DFT results

With MACE-MPA-0 (machine-learned potential), we obtain for hexagonal vanadium diboride (P6$_3$/mmc) a shear modulus (Hill average) of 195.4 GPa, a Young's modulus (Hill average) of 485.1 GPa, an elastic constant C11 of 555.2 GPa, an elastic constant C12 of 177.1 GPa, an elastic constant C13 of 184.7 GPa and an elastic constant C33 of 615.9 GPa. In the lab, VB2 (P6/mmm) shows a Young's modulus of 510 GPa.
With PET-MAD-S 1.6 (machine-learned potential), we obtain for tetragonal K$_2$PbSnH$_6$ (P4/mmm) a shear modulus (Hill average) of 14.05 GPa, a Young's modulus (Hill average) of 35.67 GPa, an elastic constant C11 of 66.22 GPa, an elastic constant C12 of 5.30 GPa, an elastic constant C13 of 6.12 GPa and an elastic constant C33 of 64.03 GPa.